DFT results

With r2SCAN, we obtain for RhPdPt in P3m1 a magnetic moment on the rhodium atom of 0.86 μB, a magnetic moment on the palladium atom of 0.39 μB and a magnetic moment on the platinum atom of 0.34 μB. Calculations on Bi3CmO6 in R3 with r2SCAN yield a Cm local moment m_Cm of 6.38 μB. With r2SCAN, we obtain for MgNi7 in Fm-3m a magnetic moment on the magnesium atom of -0.04 μB. With r2SCAN+rVV10, we obtain for C12H8CuN8NiO4 in C2/c a magnetic moment on the copper atom of 0.62 μB and a magnetic moment on the nickel atom of 1.60 μB. With r2SCAN, we obtain for YFe4In in F-43m a magnetic moment on the yttrium atom of -0.32 μB, a magnetic moment on the iron atom of 2.78 μB and a magnetic moment on the indium atom of -0.10 μB. With r2SCAN, we obtain for EuBiW2O9 in Pnma a magnetic moment on the europium atom of 5.93 μB. Calculations on CoFeCrO4 in P4122 with r2SCAN+U yield a magnetic moment on the cobalt atom of -2.47 μB and a magnetic moment on the iron atom of 3.99 μB. Calculations on Cr(SeO3)2 in P21/c with r2SCAN+U yield a magnetic moment on the chromium atom of 1.75 μB.